Simulation summary

Crystal; Functional; Result
P63/mmc Ti2AlN(0001) on I-42d CuGaTe2(103); r2SCAN+rVV10; "shortest distance across 2.57 Å; interface dipole 0.334 eV"
Pm-3m TmIn3(100)/Fm-3m PbSe(100); r2SCAN+rVV10; "shortest distance across 2.76 Å; interface dipole -0.0168 eV"
Fm-3m Cu(111)/P6322 BaAl2O4(0001); r2SCAN+rVV10; "shortest distance across 2.08 Å; interface dipole 1.03 eV"
P42/mnm MoO2(101)/R-3 CaPdF6(01-12); r2SCAN+rVV10; "shortest distance across 1.85 Å; interface dipole -3.57 eV"
Fm-3m NbN(100)/R-3m Sr2NI(10-14); r2SCAN+rVV10; "shortest distance across 1.93 Å; interface dipole 1.21 eV"
I4/mmm Y2BiO2(001) on P63mc MgTe(11-20), fit 3; r2SCAN+rVV10; "shortest distance across 3.37 Å; interface dipole -0.427 eV"
Fm-3m Au(111) on P42/ncm AuI(001); r2SCAN+rVV10; "shortest distance across 3.10 Å; interface dipole 0.754 eV"
Fm-3m Rh(100)/Pbca PdS2(001); r2SCAN+rVV10; "shortest distance across 2.18 Å; interface dipole 0.382 eV"
Pm-3m Mg3NF3(100)/P4mm PbTiO3(210); r2SCAN+rVV10; "shortest distance across 1.93 Å; interface dipole -0.218 eV"
Fm-3m HfN(100)/F-43m NbRuSb(100); r2SCAN+rVV10; "shortest distance across 2.10 Å; interface dipole -1.54 eV"
P63/mmc Sc2O2S(0001) on Fd-3m Si(111); r2SCAN+rVV10; shortest distance across 1.79 Å
P6/mmm TaB2(10-11)/P21/c As2S3(010); r2SCAN+rVV10; "shortest distance across 1.84 Å; interface dipole -0.443 eV"